With r²SCAN+rVV10//rev-vdW-DF2, we obtain for cyclo[CH(O)CHCHCHCHCH]* → C$_6$H$_6$* + O* on Mo(111) (remark: the same calculation in rev-vdW-DF2 missed its lab check) an activation barrier from the adsorbed reactant of 0.32 eV.
With optB88-vdW//rev-vdW-DF2, we obtain for the reaction Rh(acac)(cod)* → Rh(CH3C(O)CHC(CH2)O)(cod)* + H* on Rh(111) precovered with 5.1 H per nm² (1.57 nm² cell, acac: acetylacetonate, cod: 1,5-cyclooctadiene) (remark: the same calculation in rev-vdW-DF2 missed its lab check on clean surfaces' barriers) an activation barrier from the adsorbed reactant of 0.56 eV and an energy of the transition state less that on the clean surface, both relative to the gas of 0.10 eV.
Calculations on B–O bond cleavage in adsorbed BO on Ru(0001), leaving B* and O* with rev-vdW-DF2 (remark: this method missed its lab check) yield an activation barrier from the adsorbed reactant of 1.89 eV.
With r²SCAN+rVV10//rev-vdW-DF2, we obtain for the reaction CCF* → CF* + C* on Ir(111) (remark: the same calculation in rev-vdW-DF2 missed its lab check; the saddle has no imaginary mode on a rigid slab; DFT didn't follow the whole path) an activation barrier from the adsorbed reactant of 0.48 eV.
With RPBE//rev-vdW-DF2, we obtain for the surface reaction CH$_3$N_ads → CH$_3$_ads + N_ads on IrAl(110), Al/Ir termination an activation barrier from the adsorbed reactant of 1.99 eV.
With optB88-vdW//rev-vdW-DF2, we obtain for the reaction SiHBr2* → SiHBr* + Br* on Si-terminated C54-TiSi2(111) (remark: the same calculation in rev-vdW-DF2 missed its lab check; the saddle has no imaginary mode on a rigid slab) an activation barrier from the adsorbed reactant of 0.10 eV.